We ran r2SCAN+rVV10 on the reaction O-SiMe3* + O → O-SiMe2(CH2)* + OH (hydrogen abstraction by a radical; following O-H* + SiMe3(NMe2) → O-SiMe3* + HNMe2; the grafted Si is bonded to one O of the surface) on hydroxylated (101) surface of α-cristobalite SiO₂, 4.9 OH nm⁻², all single silanols (1.63 nm² supercell) and found that its ZPE shift of the forward reaction barrier, from the adsorbed state is -0.11 eV, its ΔZPE of the transition state relative to the separated reactants is -0.13 eV, its zero-point vibrational contribution to ΔE_ads in the pre-reaction state is -0.02 eV and its ZPE contribution to the overall reaction energy, with reactants and products both at infinite separation is -0.14 eV.

We ran r2SCAN+rVV10 on the reaction PH3(g) → PH2* + H* (dissociative adsorption; PH2 goes to the Si atom and H to the C atom) at an atom of a step's edge and a top atom bonded to it (bare C and bare Si) on stepped (0001) surface of 4H-SiC (bilayer step height), all other surface sites capped by H (2.62 nm² supercell) and found that its ZPE shift of the forward reaction barrier, from the adsorbed state is -0.09 eV, its ΔZPE of the transition state relative to the separated reactants is 0.00 eV, its zero-point vibrational contribution to ΔE_ads in the pre-reaction state is 0.09 eV and its ΔZPE of reaction (separated reactants → product) is 0.15 eV.

We ran r2SCAN+rVV10 on the reaction O-H* + Ti(OiPr)4 → O-Ti(OiPr)3* + iPrOH (first ligand exchange) on a-HfO₂ surface, OH coverage 6.7 nm⁻² (1.19 nm² supercell) (remark: crowded by its periodic images; one patch of a glass that a learned potential made) and found that its ZPE shift of the forward reaction barrier, from the adsorbed state is -0.08 eV and its ΔZPE of the transition state relative to the separated reactants is -0.07 eV.

We ran r2SCAN+rVV10 on the etch step (*Si)Si(OH)3 + HCl(g) → *SiH + SiCl(OH)3(g) (HCl breaking the last Si-Si back bond) on Si(111), with one H on each top Si atom (1.15 nm² cell) and found that its zero-point energy term ΔZPE in the reaction barrier from the adsorbed state is -0.03 eV, its ZPE(TS) − ZPE(separated reactants) is 0.01 eV, its vibrational zero-point correction to ΔE_ads of the unreacted molecule is 0.04 eV and its zero-point vibrational energy (ZPVE) correction to the reaction energy, with reactants and products at infinite separation is 0.04 eV.

We ran r2SCAN+rVV10 on the ligand transfer O* + TiF4 → O-TiF3* + F*, which hands F to a top Zn atom (originally bonded to 3 O) on clean (10-10) facet of wurtzite-structure ZnO (1.34 nm² supercell) (remark: the saddle may be that of another motion) and found that its difference in zero-point energy between the transition state and the adsorbed state (TS minus adsorbed) is 0.00 eV and its zero-point correction to the apparent activation barrier, measured from the separated reactants is 0.03 eV.

We ran r2SCAN+rVV10 on the etch step HF(g) → F (on 2 Cu) + H (on 3 Cu) (HF breaking its H-F bond) on clean Cu(110) surface (1.08 nm² supercell) and found that its difference in zero-point energy between the transition state and the adsorbed state (TS minus adsorbed) is -0.16 eV, its zero-point correction to the apparent activation barrier, measured from the separated reactants is -0.14 eV, its change in zero-point energy on adsorption, before reaction is 0.02 eV and its ΔZPE of reaction (separated reactants → product) is -0.04 eV.

When the reaction Cl* + H* → HCl(g) (recombinative desorption) at two neighbouring top atoms (Si-Cl and Ge-H) on otherwise H-covered Si(111) (1.15 nm² cell) is calculated with r2SCAN+rVV10 (remark: the saddle may be that of another motion), the ZPVE correction to the activation barrier is -0.04 eV.

When the ligand transfer F* + BCl3 → Cl* + BFCl2, which hands Cl to a top In atom (originally bonded to 6 F) on InF3(01-12) (1.17 nm² cell) is calculated with r2SCAN+rVV10 (remark: the saddle may be that of another motion), the difference in zero-point energy between the transition state and the adsorbed state (TS minus adsorbed) is 0.00 eV and the zero-point correction to the apparent activation barrier, measured from the separated reactants is 0.00 eV.

We ran r2SCAN+rVV10 on the ligand transfer F* + SnCl4 → Cl* + SnFCl3, which hands Cl to a top Al atom (originally bonded to 2 O and 2 F) on amorphous Al2O3 with 7.2 F per nm² (1.11 nm² cell) (remark: one patch of a glass that a learned potential made; the surface is metastable, as it has a lower form) and found that its difference in zero-point energy between the transition state and the adsorbed state (TS minus adsorbed) is -0.01 eV, its zero-point correction to the apparent activation barrier, measured from the separated reactants is 0.01 eV, its change in zero-point energy on adsorption, before reaction is 0.03 eV and its ZPE(separated products) − ZPE(separated reactants) is -0.01 eV.

We ran r2SCAN+rVV10 on the ligand transfer F* + Hacac → acac* + HF, which hands acac to a top Zr atom (originally bonded to 6 F) on (-111) crystal plane of beta-phase ZrF₄, as a surface (1.80 nm² supercell) and found that its difference in zero-point energy between the transition state and the adsorbed state (TS minus adsorbed) is -0.12 eV, its zero-point correction to the apparent activation barrier, measured from the separated reactants is -0.09 eV, its change in zero-point energy on adsorption, before reaction is 0.03 eV and its ZPE(separated products) − ZPE(separated reactants) is -0.09 eV.

When the etch step *AlH2 + *H → AlH3(g) (the Al is an adatom, and takes H from the terrace) on Al(111) with 3.6 H per nm² on its terrace (1.10 nm² cell) is calculated with r2SCAN+rVV10 (remark: the saddle may be that of another motion), the zero-point vibrational energy correction to the activation barrier is -0.02 eV.

When the reaction MoO2Cl2 → MoOCl2* + O* (dissociative adsorption) on Pt(111) clean surface (1.07 nm² supercell) is calculated with r2SCAN+rVV10 (remark: its electronic state is in doubt; other bonds change too), the zero-point-energy correction to the energy barrier from the initial state of the path is -0.02 eV, the ΔZPE of the transition state relative to the separated reactants is -0.01 eV and the ΔZPE of reaction (separated reactants → product) is -0.01 eV.